Compound  System  Functional  Remark  Fermi energy, from the orthorhombic HfO₂ VBM, at which charge states +2 and +1 are equally stable [eV]  Fermi energy, from the orthorhombic HfO₂ VBM, at which charge states +1 and 0 are equally stable [eV]
O vacancy near the o-HfO₂(100)/a-SiO₂ interface  depth 0.3 Å into o-HfO₂ measured from interface 1, 2 Hf + 1 Si coordination  HISS  one site in one model; a metastable level in HSE06; includes a wider rearrangement of the stack; the same calculation in HSE06 missed its lab check  5.34  3.57